compound & space group & case & method & remark & result \\
\hline
m-HfO$_2$ & - & defect pair of F replacing O and an O monovacancy, O sites: CN = 4 to Hf, d$_{avg}$ = 2.20 Å, and CN = 3 to Hf, d$_{avg}$ = 2.08 Å, M = 1 μB (q = 0), 0 μB (q = -1) & HSE06 + one-dimensional multiphonon theory & near or past the s-wave limit, so it only shows fast capture; such values missed their lab check badly, and real capture can be far faster & electron trapping cross-section at 300 K, direct multiphonon mechanism, trap charge 0 before capture 8e-15 cm²; electron trapping cross-section at 150 K, direct multiphonon mechanism, trap charge 0 before capture 1.1e-14 cm²; electron trapping cross-section at 450 K, direct multiphonon mechanism, trap charge 0 before capture 7e-15 cm²; direct multiphonon electron capture coefficient at 300 K for the defect in charge state 0 7.5e-08 cm³/s; apparent activation energy for thermally activated electron capture, from σ$_n$(T) near 300 K, capture at charge 0 -0.01 eV \\
monoclinic InGaZnO$_4$ & P2/m, monoclinic & Ir replacing Ga, cation-ordered cell, M = 1 μB at charge +1, M = 2 μB at charge 0 & HSE06 + one-dimensional multiphonon theory & other routes probably dominate; depends on where the coupling is taken; such values missed their lab check badly, and real capture can be far faster & direct multiphonon hole capture cross-section at 300 K, charge state 0 2.1e-19 cm²; direct multiphonon hole capture cross-section at 150 K, charge state 0 6.9e-20 cm²; direct multiphonon hole capture cross-section at 450 K, charge state 0 6.9e-19 cm²; direct multiphonon hole capture coefficient at 300 K for the defect in charge state 0 1.7e-12 cm³/s; activation energy of the hole capture cross section near 300 K for charge state 0 0.07 eV \\
wurtzite GaN & - & Ag replacing Ga, M$_{tot}$ = 3 μ_B at q = +1, M$_{tot}$ = 2 μ_B at q = 0 & HSE06 + one-dimensional multiphonon theory & such values missed their lab check badly, and real capture can be far faster & direct multiphonon hole capture cross-section at 300 K, charge state 0 2.8e-15 cm²; direct multiphonon hole capture cross-section at 150 K, charge state 0 3e-15 cm²; direct multiphonon hole capture cross-section at 450 K, charge state 0 3.1e-15 cm²; direct multiphonon hole capture coefficient at 300 K for the defect in charge state 0 2.9e-08 cm³/s; activation energy of the hole capture cross section near 300 K for charge state 0 0.00 eV \\
low quartz (SiO$_2$) & - & F replacing O, total spin moment of 1 μB in the 0 charge state and 0 μB in the -1 charge state, with a metastable structure in the 0 charge state & HSE06 + one-dimensional multiphonon theory & one charge is never the lowest (negative U); it has rearranged away from the named sites; one vibration describes it poorly; near or past the s-wave limit, so it only shows fast capture; such values missed their lab check badly, and real capture can be far faster & electron trapping cross-section at 300 K, direct multiphonon mechanism, trap charge 0 before capture 4.6e-13 cm²; electron trapping cross-section at 150 K, direct multiphonon mechanism, trap charge 0 before capture 6.5e-13 cm²; electron trapping cross-section at 450 K, direct multiphonon mechanism, trap charge 0 before capture 3.7e-13 cm²; direct multiphonon electron capture coefficient at 300 K for the defect in charge state 0 7.7e-06 cm³/s; apparent activation energy for thermally activated electron capture, from σ$_n$(T) near 300 K, capture at charge 0 -0.01 eV \\
diamond cubic Si & - & Ta in an interstitial position, M$_{tot}$ = 2 μ_B at q = +1, M$_{tot}$ = 1 μ_B at q = 0 & r2SCAN + one-dimensional multiphonon theory with HSE06 coupling & the spin is unsure; from an extrapolated curve; other routes probably dominate; such values missed their lab check badly, and real capture can be far faster & electron trapping cross-section at 300 K, direct multiphonon mechanism, trap charge +1 before capture 3.8e-18 cm²; direct multiphonon hole capture cross-section at 300 K, charge state 0 1.3e-18 cm² \\